{"compound": "TaMo6", "space_group": "R-3m", "method": "EAM (force field)", "lowest optical phonon at the zone centre (negative if imaginary) [cm⁻¹]": 138.7}